First-principles data

gaseous Be(BH4)2, from the crystal with space group I41cd, 8 formula units per primitive cell
functional: rev-vdW-DF2
dipole moment: 0.00 D
lowest harmonic wavenumber: 67 cm-1

amorphous Si$_{3}$N$_{4}$ film surface with NH$_{2}$ and NH site densities of 4.3 and 4.3 nm⁻², respectively, tricarbonyl(trimethylenemethane)ruthenium adsorbed on a full inhibitor layer of benzoic acid (bound by PhCOOH + NH2* → C7H5O2* + NH3; 4.3 per nm²), less one molecule per cell,, 1.16 nm² surface unit cell
functional: HSE06-D3(BJ)//r²SCAN+rVV10
remark: not checked against measurements; one patch of a glass that a learned potential made; the slab has a lower form
molecular adsorption energy (negative if bound): -0.61 eV

the gas-phase dissociative electron attachment e⁻ + SiHBr2 → SiBr2 + H⁻
functional: PBE0-D3(BJ)//ωB97X-D3(BJ)
remark: not checked against measurements
thermochemical threshold energy at 0 K: 1.49 eV

4H-CSi, Ru$_{Si}$, 4H, Si h-site, charge state 0, isotropic average
functional: HSE06 (partly with r²SCAN force constants) + T-matrix and Boltzmann transport
remark: the same calculation in r2SCAN missed its lab check; from a small supercell, whose images affect the defect strongly
lattice thermal conductivity at 300 K (1e17 defects/cm³): 466 W/(m K)
lattice thermal conductivity at 300 K (1e18 defects/cm³): 432 W/(m K)
lattice thermal conductivity at 300 K (1e19 defects/cm³): 337 W/(m K)
lattice thermal conductivity at 300 K (1e20 defects/cm³): 184 W/(m K)